DFT results

When In2SnBi3 (space group P21/m) is calculated with r2SCAN+rVV10, the electrons per atom (filled shells, In 5s) is 1.3, the band centre from the Fermi level (filled shells, In 5s) is -5.00 eV, the electrons per atom (filled shells, In 5p) is 1.8, the electrons per atom (filled shells, Sn 5s) is 1.5, the band centre from the Fermi level (filled shells, Sn 5s) is -6.81 eV and the electrons per atom (filled shells, Sn 5p) is 2.4.